Computed values

At the SevenNet-l3i5 (machine-learned potential) level, ordered Hf0.5Zr0.5N [P4/mmm] (+3% equibiaxial strain in (001)) shows a lowest optical phonon at the zone centre (negative if imaginary) of 128.5 cm⁻¹.

According to DFT (PBE), Hf3ZrS8 [P-4m2] has a lowest optical phonon at the zone centre (negative if imaginary) of -71.70 cm⁻¹.

According to SevenNet-0 (machine-learned potential), NbYO4 [P-4m2] has a lowest optical phonon at the zone centre (negative if imaginary) of -139.9 cm⁻¹.

According to DFT (PBE), wurtzite InN (-2.25% equibiaxial strain in (11-20)) has a lowest optical phonon at the zone centre (negative if imaginary) of 80.70 cm⁻¹.

At the DFT (PBEsol) level, a sheet of Sn2GeSe6 shows a lowest optical phonon at the zone centre (negative if imaginary) of 54.40 cm⁻¹.

According to SevenNet-l3i5 (machine-learned potential), Nb2BiLiO6 [P4/mmm] has a lowest optical phonon at the zone centre (negative if imaginary) of -172.5 cm⁻¹.

At the CHGNet 0.3.0 (machine-learned potential) level, C54 NbSi2 [Fddd] shows a lowest optical phonon at the zone centre (negative if imaginary) of -107.6 cm⁻¹.

At the PET-MAD-S 1.6 (machine-learned potential) level, Cu3Ru3Sc2C2 [Pmmm] shows a lowest optical phonon at the zone centre (negative if imaginary) of 62.54 cm⁻¹.